Calculated properties

crystal & space group & system & method & remark & result \\
\hline
Cd3Te2S & P3m1 & - & phonons at Γ and the response to a field (r2SCAN) & - & ε$_{static}$ as supplied to AMSET 10.9; effective POP energy 25 meV \\
ErCrTeO$_{6}$ & #163 & temperature: 300, mass of: Er, mass: 45.0 & Boltzmann equation in r2SCAN+U, with Er's mass set to 45 & - & average phonon linewidth-to-frequency ratio at 300 K from the r2SCAN+U Boltzmann transport equation with the mass of one element modified 0.86 %; fraction of κ$_{L}$ due to wave-like tunneling at 300 K from the r2SCAN+U Boltzmann transport equation with one element's atomic mass altered 2.58 %; relative contribution of four-phonon processes to the scattering of heat-carrying modes at 300 K, from the r²SCAN+U Boltzmann transport equation with the atomic mass of one element modified 2.2 %; κ-weighted median phonon MFP at 300 K with mass substitution on one element (Boltzmann transport, r2SCAN with Hubbard U) 51.5 nm \\
NdNiCl & #164 & - & r2SCAN+rVV10 & 4f moments left out & net magnetization 0.00 Bohr magnetons per atom \\
Pd4Cu5Sb & P-1 & (10-1) surface & r2SCAN & - & work function Φ 4.61 eV \\